With ωB97X-D3(BJ), we obtain for gaseous BiI (name: bismuth monoiodide) a Bi–I distance of 2.715 Å.